Calculated properties

Q: What does LAK give for hexagonal CuSnBi (No. 186) (under an applied pressure of 1 GPa)?
A: The density of states within about 0.2 eV of the Fermi level is 0.373 states/eV per atom.